First-principles data

compound & symmetry & theory & remark & result & experimental value \\
\hline
monoclinic NaTcO(PO$_4$) & C2/c, #15 & HSE06 & - & theoretical direct gap E$_g$^dir 2.64 eV; crystallographic density D$_x$ 4.16 g/cm³ & - \\
monoclinic BaLaF$_5$ & C2/c, #15 & HSE06 & - & theoretical direct gap E$_g$^dir 9.36 eV & - \\
hexagonal TlCl & P6$_3$/mmc, #194 & HSE06 & - & theoretical direct gap E$_g$^dir 2.82 eV & TlCl (Pm-3m): smallest direct gap 3.42 eV \\
hexagonal Tl$_3$(CO$_3$)F & P6$_3$/m, #176 & HSE06 & - & theoretical direct gap E$_g$^dir 4.00 eV & - \\
cubic CsAlTiO$_4$ & F$\bar{4}$3m, #216 & HSE06 & - & theoretical direct gap E$_g$^dir 6.04 eV & - \\
cubic Sr$_3$Tb$_2$Si$_3$O$_{12}$ & Ia$\bar{3}$d, #230 & HSE06 & 4f levels left out & theoretical direct gap E$_g$^dir 5.05 eV & - \\
Cu3GaHfSe4 & P-43m & HSE06 & - & theoretical direct gap E$_g$^dir 2.10 eV & - \\
rhombohedral Bi$_2$AlCrO$_6$ & R3, #146 & r2SCAN+U & - & theoretical direct gap E$_g$^dir 2.78 eV & - \\
trigonal Sr$_2$LaF$_7$ & P3m1, #156 & HSE06 & - & theoretical direct gap E$_g$^dir 8.55 eV; crystallographic density D$_x$ 4.96 g/cm³ & - \\
half-Heusler TaRhSn & - & HSE06 & - & theoretical direct gap E$_g$^dir 2.10 eV & - \\
GdBi2O4I & P4/mmm & r2SCAN+rVV10 & - & theoretical direct gap E$_g$^dir 2.19 eV & - \\
tetragonal RbKLaSbO$_5$ & P4/nmm, #129 & r2SCAN & - & theoretical direct gap E$_g$^dir 3.32 eV & - \\
Pb4SeS3 & R-3m & HSE06 & - & theoretical direct gap E$_g$^dir 0.78 eV & - \\
CsH2PO4 & P21 & PBE & - & theoretical direct gap E$_g$^dir 5.16 eV & - \\
orthorhombic Ag$_2$MgFe$_2$S$_5$ & Cmc2$_1$, #36 & r2SCAN & - & theoretical direct gap E$_g$^dir 1.15 eV & - \\
K2ZnO2 & Ibam & HSE06 & - & theoretical direct gap E$_g$^dir 3.72 eV & - \\